Crystal, Case, Theory, Remark, "DFT reaction energy of passivation against H₂ molecules, EF at mid-gap in amorphous InGaZnO₄ (negative values exothermic) [eV]"
oxygen-vacancy–hydrogen complex near the interface of an amorphous SiO₂ film on amorphous InGaZnO₄, 1.3 Å into the a-InGaZnO₄ from interface 1, HSE, one site in one model; a lower structure may be missing; the passivant doesn't stay bonded at the defect; includes a wider rearrangement of the stack; not checked against measurements, -2.04
an O vacancy with added H near the interface of amorphous Al2O3 on amorphous InGaZnO4, 5.1 Å into the amorphous Al2O3 from interface 2, HSE, one site in one model; includes a wider rearrangement of the stack; a lower structure may be missing; the passivant doesn't stay bonded at the defect; its depth differs with its charge; not checked against measurements, -1.63